Calculated properties

α-cristobalite SiO2(101) terminated by 4.9 non-geminal single silanol groups per nm², reaction O-Ni(acac)* + HCOOH → O-Ni(O2CH)* + Hacac (co-reactant's ligand exchange; following O-H* + Ni(acac)2 → O-Ni(acac)* + Hacac; the grafted Ni is bonded to one O and one OH of the surface), 1.63 nm² surface cell by r2SCAN+rVV10 => bond distance of the new Ni-O bond in the product state 2.00 Å